DFT results

crystal; space group; method; result
monoclinic Ag3O4; No. 14; r²SCAN; formation energy per atom -0.09 eV/atom
orthorhombic Rh2Eu2Ge; No. 71; r²SCAN+U; "divalent-to-trivalent valence transition energy 0.40 eV per ion; divalent-to-trivalent volume collapse 7.7 %"